DFT results

Compound & Symmetry & Case & experiment & Theory & Computed optical (excitonic) gap [eV] \\
\hline
tetragonal barium copper sulfide fluoride & P4/nmm & on the r2SCAN structure & band gap = 3.2 eV (P4/nmm, 298 K, bulk, undoped) & r2SCAN with independent particles and HSE06's gap, where absorption reaches 1 per μm & 2.96 \\